Simulation summary

1. (001)Si/SiO₂ structure (model no. 3), interstitial H (charge -1; 8.9 Å into the Si from the interface; nearest its centre are H at 0.0 Å, Si at 1.7 Å and Si at 2.4 Å) in a stack: PBEsol on HSE06 geometries (remark: atoms' shifts narrowly missed their lab check; one small model of the interface) average initial-state Si 2p BE shift due to the defect for 2 atoms 2.9 Å from its center -0.27 eV, initial-state Si 2p XPS shift produced by the defect at a single atomic site 4.2 Å from its center -0.48 eV, average initial-state Si 2p BE shift due to the defect for 2 atoms 4.3 Å from its center -0.26 eV, average initial-state Si 2p BE shift due to the defect for 3 atoms 4.4 Å from its center -0.27 eV
2. amorphous In-Ga oxide (In:Ga = 2:1), Ga atom (bonded to 5 O; 3.06 Å from the defect) at an O vacancy holding one H (charge +1; as H on metal; the missing O was bonded to 2 In and 1 Ga; nearest metals In at 2.0 Å, In at 2.1 Å, Ga at 2.8 Å, In at 3.1 Å and Ga at 3.2 Å): LAK on r2SCAN geometries (remark: such values missed their lab check; a learned potential made the glass; includes a lasting rearrangement of the glass) ⁷¹Ga quadrupole coupling constant (C_Q) -8.2 MHz
3. CH3 adsorbed on bare Rh(111), coverage 1.01 per nm², intact: rev-vdW-DF2 (remark: the same calculation in r2SCAN+rVV10 missed its lab check) Ead (negative values indicate attraction to the surface) -2.14 eV
4. gaseous GaCl(NMe2)2, name: chlorobis(dimethylamido)gallium: ωB97M-V//ωB97X-D3(BJ) (remark: not checked against measurements) first adiabatic ionization energy 7.81 eV, adiabatic electron affinity 0.62 eV, VDE of the anion 1.96 eV
5. hexagonal LaRhSn (P6̄2m, #189), crystal structure from r2SCAN: r2SCAN + SOC Sharvin conductance per unit area through the (0001) plane 0.411 ×10¹⁵ S/m², Sharvin conductance per unit area through the (101̄0) plane 0.328 ×10¹⁵ S/m², Sharvin conductance per unit area through the (112̄0) plane 0.330 ×10¹⁵ S/m², Sharvin conductance per unit area through the (101̄1) plane 0.378 ×10¹⁵ S/m²
6. gas-phase dissociation AlMe2(NHMe) → AlMe(NHMe) + CH3: PBE0-D3(BJ)//ωB97X-D3(BJ) (remark: not checked against measurements) bond dissociation energy D_0 3.42 eV
7. bare Ru(0001), adsorbed product of the step Ru(EtCp)2 → C14H17Ru* + H* (Ru(EtCp)2 dissociates at a C-H bond of an ethyl's CH3), coverage 0.99 per nm²: r2SCAN on r2SCAN+rVV10 geometries (remark: the product may have lower forms) Φ (with adsorbate) 3.21 eV
8. amorphous silicon oxycarbide with 9% C and no H (modelled as Si42C10O64), one H2 molecule, at one cell's lowest site, centred 3.05 Å from the nearest atom of the undisturbed glass, closest contact H to O 2.75 Å, at rest: r2SCAN+rVV10 (remark: the glass is a bond-switching model) ω_harm of the guest (highest mode, fixed host) 4350 cm^-1, harmonic vibrational frequency of the guest's 2nd highest mode with the glass atoms frozen 230 cm^-1, 3rd highest harmonic vibrational wavenumber of the guest in the rigid glass 200 cm^-1, rigid-host harmonic frequency ω of guest mode 4 (in descending order of frequency) 170 cm^-1, rigid-host harmonic frequency ω of guest mode 5 (in descending order of frequency) 140 cm^-1
9. LaPd2Ga (Pnma), r2SCAN structure, axes c < b < a: LAK Sharvin conductance per unit area through the (001) plane 0.286 ×10¹⁵ S/m², Sharvin conductance per unit area through the (100) plane 0.281 ×10¹⁵ S/m², Sharvin conductance per unit area through the (010) plane 0.363 ×10¹⁵ S/m², Sharvin conductance per unit area through the (110) plane 0.333 ×10¹⁵ S/m², Sharvin conductance per unit area through the (101) plane 0.291 ×10¹⁵ S/m², Sharvin conductance per unit area through the (011) plane 0.328 ×10¹⁵ S/m²
10. polar orthorhombic (space group No. 29) Hf₀.₅Zr₀.₅O₂ co-substituted with Al (12.5% of cation sites) and Si (6.25% of cation sites) plus compensating O-site vacancies (3.12% of O sites), at zero stress, single quasirandom Hf₁₃Zr₁₃Al₄Si₂O₆₂ supercell without domain walls, tensor axes: 1 long axis, 3 along P (P = 0 in fluorite): r2SCAN+rVV10 (remark: the polar phase is strongly distorted; functionals disagree widely) e33 (clamped-ion) 0.39 C/m2, relaxed-ion minus clamped-ion piezoelectric constant e33 -1.90 C/m2
11. amorphous oxide of In and Ga in the atomic ratio 3:1, O atom (bonded to 2 In and 1 Ga; to 3 In and 1 Ga without the defect; 2.83 Å from the defect) at interstitial H (charge -1; as H on metal; nearest metals In at 1.9 Å, In at 2.0 Å, Ga at 2.8 Å, Ga at 3.2 Å and In at 3.4 Å): r2SCAN (remark: such values missed their lab check; a learned potential made the glass; usually not the lowest form at this charge) oxygen-17 quadrupolar coupling C_Q 5.42 MHz, η (EFG) 0.30
12. lanthanum-doped wurtzite GaN (8.33% of cation sites), (0001) film, -1% biaxial strain, one Ga₄₄La₄N₄₈ SQS: r2SCAN+rVV10 effective coordination of Ga atoms 4.0, mean bond length of gallium atoms 1.947 Å, effective coordination of La atoms 4.0, mean bond length of lanthanum atoms 2.314 Å, effective coordination of N atoms 3.8, mean bond length of nitrogen atoms 1.952 Å
13. the gas-phase dissociative ionization e⁻ + SnMe(NMe2) → Sn(NMe2) + CH3⁺ + 2 e⁻: r2SCAN-D4//ωB97X-D3(BJ) (remark: not checked against measurements) 0 K thermochemical threshold energy 12.39 eV
14. amorphous In-Ga-Zn oxide (In:Ga:Zn = 4:2:3), In atom (bonded to 5 O; 3.95 Å from the defect) at an O vacancy (charge 0; the missing O was bonded to 1 In, 1 Ga and 1 Zn; nearest metals In at 1.4 Å, Zn at 1.9 Å, Zn at 2.7 Å, Ga at 3.1 Å and In at 3.4 Å): r2SCAN (remark: such values missed their lab check, which had only other elements; a learned potential made the glass) indium-115 quadrupolar coupling C_Q 146 MHz, η (EFG) 0.37
15. polar orthorhombic (Pca21) Hf0.5Zr0.5O2 with Mg on 3.12% of the cation sites and compensating vacancies on 1.56% of the O sites, (001) film at +2% biaxial strain, one quasi-random Zr16Hf15MgO63 cell, uniform polarization reversal with oxygen crossing the cation planes, through Pbcm: PBEsol (remark: not checked against measurements) barrier height for polarization switching 150.8 meV per formula unit, ΔE(reversed − initial), same dopant site occupancy 0.5 meV per formula unit, Ps = ΔP/2 along the c axis 68.7 μC/cm²
16. the gas-phase dissociative electron attachment e⁻ + Si(NHSiMe3) → Si + NHSiMe3⁻: B2GP-PLYP-D3(BJ)//ωB97X-D3(BJ) (remark: not checked against measurements) 0 K thermochemical threshold energy 2.84 eV
17. gas-phase dissociative ionization e⁻ + Mn(MeCp)(CO)2 → Mn(CO)2⁺ + MeCp + 2 e⁻: r2SCAN-D4//ωB97X-D3(BJ) (remark: not checked against measurements; a ground state's spin is unsure) 0 K thermochemical threshold energy 10.68 eV
18. Sr4Bi3 (I-43d), r2SCAN structure: r2SCAN (remark: without dispersion, so weakly bound layers or chains may lie too far apart) ρ₀λ product (constant mean free path approximation) 40.9 ×10⁻¹⁶ Ω m²
19. the reaction cyclo[CCH2CH(O)CHCHCH]* → cyclo[CCHCH(O)CHCHCH]* + H* on Mo(110): rev-vdW-DF2 length of the breaking C-H bond in the transition state 1.56 Å, modulus of the imaginary harmonic frequency of the transition structure on a rigid slab 1008 cm^-1, q_ads(TS), net Bader charge -1.98 e, E_ZPE(TS) − E_ZPE(IS) -0.16 eV
20. adlayer of IrCp on Ir(211), surface cell area 1.82 nm²: rev-vdW-DF2 work function Φ at 4.4 nm⁻² 3.60 eV, average net Bader charge on each adsorbate at 4.4 nm^-2 0.01 e
21. Al adatom on free-standing single-layer 1H-MoS₂ under 2% biaxial tensile strain, with one S vacancy in the top face and one in the bottom face as close as possible: HSE06+rVV10 on r2SCAN+rVV10 geometries (remark: not checked against measurements; a trap on the path costs more to leave) through-plane migration barrier across the sheet from the landing site 1.17 eV
22. Pca2₁ HfO₂ with Mg on 6.25% and Ta on 12.5% of the cation sites, zero external stress, random alloy modelled by one Hf₂₆Ta₄Mg₂O₆₄ SQS: r2SCAN+rVV10 crystal density 10.206 g/cm3, effective frequency of the polar phonons 306 cm^-1
23. amorphous In-Ga-Zn-O (In:Ga:Zn = 2:3:1), Zn atom (bonded to 4 O; to 5 O without the defect; 2.54 Å from the defect) at interstitial H (charge -1; as a hydroxyl; nearest metals Zn at 2.5 Å, Ga at 2.6 Å, In at 2.8 Å, In at 2.9 Å and In at 3.0 Å): HSE06 on r2SCAN geometries (remark: such values missed their lab check; a learned potential made the glass; metals trap two of the electrons, and in HSE06 such forms are almost never as stable as charge +1; includes a lasting rearrangement of the glass; the sign means little, as η is near 1) ⁶⁷Zn C_Q -23.0 MHz
24. thermal CoSi₂ ALD on Si-terminated CoSi₂(111) with the β-diketonate precursor Co(acac)3 pulsed before the co-reactant SiH₃Cl, doses: 10 Pa for 2 s then 100 Pa for 10 s, with 5 s purges, acac: acetylacetonate: a mean-field microkinetic model on r2SCAN+rVV10//rev-vdW-DF2 (worse than guessing on published processes) (remark: this model missed its lab check; growth from the precursor alone may be false; the model has no sink for the precursor's carbon, so any that stays limits growth; no growth of CoSi2, with solid SiO2 favoured; that may be false, as this functional puts deposition too far uphill) net GPC (Co, 100 °C) 0.00 atoms/nm², net GPC (Si, 100 °C) 0.00 atoms/nm²